DFT results

Sr₂WReO₆ (Fm3̄m) | PBEsol | lattice constant a: 7.928 angstrom | mass density: 8.549 g/cc | average nearest-neighbour interatomic distance: 2.131 angstrom
Tm₂FeSi₂ (C2/m) | PBE | lattice constant a: 10.32 angstrom | length of lattice vector b: 4.108 angstrom | c: 9.832 angstrom | lattice parameter β (conventional cell): 119.1 degrees
Eu₃SrTa₄O₁₄ (Immm) | PBE+U | lattice constant a: 4.007 angstrom | length of lattice vector b: 7.825 angstrom | c: 19.80 angstrom
MgNiZn (Imma) | PBEsol | lattice constant a: 4.914 angstrom | length of lattice vector b: 5.068 angstrom | c: 6.773 angstrom | mass density: 5.842 g/cc | average nearest-neighbour interatomic distance: 2.559 angstrom
Sn₂SO, nanosheet | PBEsol | lattice constant a: 3.613 angstrom | length of lattice vector b: 4.370 angstrom | average nearest-neighbour interatomic distance: 2.262 angstrom | z_max − z_min of the atomic positions: 2.774 angstrom | d_min(S–first shell): 2.568 angstrom | longest S bond length in the first coordination shell: 2.616 angstrom
TaNbC₂ (Cm), -1.5% strain applied along the [100] axis | PBE | lattice constant a: 10.35 angstrom | length of lattice vector b: 3.188 angstrom | c: 8.938 angstrom | mass density: 11.07 g/cc | average nearest-neighbour interatomic distance: 2.225 angstrom | d_min(C–first shell): 2.219 angstrom
Pb3Hf2SnO9 (P3m1) | PBEsol | lattice constant a: 5.800 angstrom | c: 7.203 angstrom | mass density: 9.824 g/cc | average nearest-neighbour interatomic distance: 2.115 angstrom
cadmium monoantimonide (CdSb) (Pbca), biaxial ε_∥ = +1%, (001) plane | PBE | lattice constant a: 6.667 angstrom | length of lattice vector b: 8.498 angstrom | c: 8.650 angstrom | mass density: 6.348 g/cc | average nearest-neighbour interatomic distance: 2.862 angstrom | d_min(Sb–first shell): 2.858 angstrom; vs experimental value: CdSb (Pbca): a = 6.47 Å (300 K, on the paper's own axes); unstrained CdSb (Pbca): density 6.66 g/cm³
tungsten disulphide (WS₂), nanosheet | PBEsol | lattice constant a: 3.154 angstrom | length of lattice vector b: 5.655 angstrom | average nearest-neighbour interatomic distance: 2.407 angstrom | z_max − z_min of the atomic positions: 3.479 angstrom | d_min(W–first shell): 2.384 angstrom | longest W bond length in the first coordination shell: 2.747 angstrom
BaAl₂TiO₆ (R32) | PBEsol | lattice constant a: 5.290 angstrom | c: 13.31 angstrom | mass density: 5.174 g/cc | average nearest-neighbour interatomic distance: 1.926 angstrom
Cd₅SeTe₄ (I4/mmm) | r2SCAN | lattice constant a: 4.244 angstrom | c: 30.24 angstrom | mass density: 7.020 g/cc | average nearest-neighbour interatomic distance: 2.931 angstrom | d_min(Se–first shell): 2.817 angstrom | longest Se bond length in the first coordination shell: 3.001 angstrom
SnSi₃CGe₃ (Cm) | PBE | lattice constant a: 7.745 angstrom | length of lattice vector b: 7.679 angstrom | c: 6.550 angstrom | mass density: 4.514 g/cc | average nearest-neighbour interatomic distance: 2.159 angstrom | lattice parameter β (conventional cell): 125.2 degrees
LaSc (P4/mmm), -2% biaxial strain in the (001) plane | PBEsol | lattice constant a: 3.546 angstrom | c: 4.491 angstrom | mass density: 5.408 g/cc | average nearest-neighbour interatomic distance: 3.366 angstrom | d_min(La–first shell): 3.366 angstrom | longest La bond length in the first coordination shell: 3.546 angstrom
Ta3VC4 (P21/m), -1% biaxial strain in the (001) plane | PBEsol | lattice constant a: 5.305 angstrom | length of lattice vector b: 3.067 angstrom | c: 10.31 angstrom | mass density: 12.88 g/cc | average nearest-neighbour interatomic distance: 2.154 angstrom | d_min(C–first shell): 2.095 angstrom
rutile titania (P4₂/mnm) | PBE | lattice constant a: 4.647 angstrom | c: 2.968 angstrom | mass density: 4.139 g/cc | average nearest-neighbour interatomic distance: 1.961 angstrom; vs experimental value: a = 4.59 Å (tP6), density 4.23 g/cm³ (rutile, from specific gravity)
NbTa3P4 (Pm), +2.4% uniaxial strain along [100] | PBE | lattice constant a: 6.190 angstrom | length of lattice vector b: 3.370 angstrom | c: 6.297 angstrom | mass density: 9.604 g/cc | average nearest-neighbour interatomic distance: 2.502 angstrom | d_min(Nb–first shell): 2.502 angstrom